Simulation summary

Crystal  System  Functional  Remark  Anharmonic wavenumber (Morse estimate) [cm-1]
β-Si$_{3}$N$_{4}$(0001) with surface densities of 6.0 nm⁻² for NH$_{2}$ and 6.0 nm⁻² for NH  band of the N-H stretch of weakly hydrogen-bonded NH bonded to two Si (one mode per cell) at the reacting site after the step N-MoF5* + NH3 → N-MoF4(NH2)* + HF (earlier: MoF6 binds at N-H and loses F as HF; one surface proton had also moved), 1.5 nm² surface cell  r2SCAN+rVV10  such values missed their lab check in r2SCAN+rVV10; the product may have lower forms; rough for a hydrogen-bonded group  3289